{"compound": "Hf3Pt2Se10", "space_group": "C2/m", "method": "PET-OMat-S+D3(BJ) (machine-learned potential)", "Hill shear modulus [GPa]": 19.02, "Young's modulus (Voigt–Reuss–Hill average) [GPa]": 48.37, "VRH Poisson's ratio": 0.272}
{"compound": "Sc6Ir3RhSn2", "space_group": "I4mm", "method": "r²SCAN", "enthalpy of formation [eV atom⁻¹]": -1.0}
{"compound": "Sn3Ge7Si6", "space_group": "Cm", "system": "neutral Sn vacancy (site 2 of 3), 32-atom cell, from the pure elements", "method": "r²SCAN", "defect formation enthalpy ΔHf [eV]": 2.0}
{"compound": "Ru₂CuAl₃", "system": "(010)-oriented film, about 12 Å thick ({110} on the underlying cubic axes), with W for the outermost Ru", "method": "HISS", "calculated energy gap [eV]": 0.0}
{"compound": "Rb2NbCl6", "space_group": "Fm-3m", "system": "Te substituting for Cl, 1 in 24", "method": "r2SCAN+SOC", "substitution energy [eV]": 1.9}
{"compound": "V2Se3", "space_group": "C2/m", "system": "sheet, 1 layer", "method": "r²SCAN", "remark": "doubtful: the average over energy may be far from the value at the Fermi level itself, and can even change the other way", "density of electronic states g(E) within roughly 0.2 eV on either side of the Fermi level [states/eV per atom]": 0.361}
{"compound": "Ba₂YCu₄O₈", "space_group": "Cmmm, no. 65", "system": "Li-for-Cu substitution (Li_Cu) (site 1 of 2), 12.5% Li", "method": "r²SCAN", "density of electronic states g(E) within roughly 0.4 eV on either side of the Fermi level [states/eV per atom]": 0.265}
{"compound": "ScTi3", "space_group": "Pmmn", "system": "(001) surface, 5.2 Å film", "method": "HSE", "vacuum work function [eV]": 3.2}
{"compound": "(112̄0) Co₄Pd₂Ni surface", "space_group": "R3m, no. 160", "system": "5.1 Å film", "method": "r²SCAN", "density of electronic states g(E) within roughly 0.2 eV on either side of the Fermi level [states/eV per atom]": 0.755, "spin polarisation in the vicinity of the Fermi level [%]": -50.70, "largest local magnetic moment (spin contribution) [Bohr magnetons]": 2.188}
{"compound": "Ti₂SnPtS₈", "space_group": "P3m1, no. 156", "system": "neutral Ti vacancy defect (Vac_Ti) (site 2 of 2), 36-atom cell, from the pure elements", "method": "DFT-LDA", "remark": "doubtful: it includes the strain energy of another functional's geometry", "defect formation enthalpy ΔHf [eV]": 5.5}
{"compound": "(010) YS₂ surface", "space_group": "C2/m, no. 12", "system": "8.5 Å film", "method": "HISS+SOC", "VBM depth below vacuum [eV]": 5.9}
{"compound": "(001) RhCo₄ surface", "space_group": "I4/mmm, no. 139", "system": "8.7 Å film", "method": "GGA-PBEsol", "average nearest-neighbor distance [Å]": 2.411, "geometric slab thickness excluding atomic radii [Å]": 6.878, "minimum nearest-neighbour distance [Å]": 2.379}
{"compound": "Pb₃SnS₄", "space_group": "Amm2, no. 38", "system": "As-for-S substitution (As_S) (next to 3 Pb and 2 Sn), 1 in 12", "method": "DFT-LDA", "remark": "doubtful: it includes the strain energy of another functional's geometry", "substitution energy [eV]": 2.1}
{"compound": "Y₂ScGa₂", "space_group": "P4/mbm, no. 127", "system": "Sn-for-Ga substitution (Sn_Ga), 1 in 12", "method": "GGA-PBEsol", "density of electronic states g(E) within roughly 0.4 eV on either side of the Fermi level [states/eV per atom]": 0.969}
{"compound": "(100) La₂Rh₂Pd surface", "space_group": "Immm, no. 71", "system": "4.6 Å film", "method": "HSE", "remark": "doubtful: it includes the strain energy of another functional's geometry", "surface energy σ [J m⁻²]": 1.0}
{"compound": "CaPtCuGa2", "space_group": "I-4m2", "method": "GGA-PBEsol", "density of electronic states g(E) within roughly 0.2 eV on either side of the Fermi level [states/eV per atom]": 0.490}